{"formula": "substitutional C on an O site with added H near the amorphous SiO2/amorphous InGaZnO4 interface", "case": "in the amorphous InGaZnO4, 2.5 Å away from interface 2", "xc": "HSE06", "remark": "one site in one model; includes a wider rearrangement of the stack; an unsure charge correction; not checked against measurements", "binding energy versus interstitial H 6.0 Å into amorphous InGaZnO4, positive if bound, n-type limit with EF at the a-InGaZnO4 CBM [eV]": 0.25}
{"formula": "hydroxylated hexagonal La2O3(0001) surface at a coverage of 10.0 OH nm⁻²", "case": "F atom (bonded to La of the surface; accepting 2 H bonds from O) of reacted ClF3 (split into ClF2 (on La) and F (on La)), surface coverage 0.83 nm⁻²", "xc": "r2SCAN ΔSCF on r2SCAN+rVV10 geometries", "remark": "not checked against measurements; one of several forms of this termination; the surface is metastable, as it has a lower form; other products may be lower", "F 1s initial-state CLS relative to the F bonded to Cl in the free ClF3 molecule, mean of 3 such atoms [eV]": -4.15}